DFT results

Within ωB97M-V//ωB97X-D3(BJ), gaseous W(CO)4(NMe3) (name: tetracarbonyl(trimethylamine)tungsten) is found to have an energy change of the cation on relaxation from the neutral geometry (with rearrangement) of -0.36 eV and an anion relaxation energy (E_relaxed − E_neutral geometry) of -0.34 eV.
gaseous VCl3(OtBu) (name: (tert-butoxo)trichlorovanadium) was studied in ωB97M-V//ωB97X-D3(BJ), where its E(cation, optimized) − E(cation, neutral geometry) equals -0.46 eV and its anion relaxation energy (E_relaxed − E_neutral geometry) equals -0.64 eV.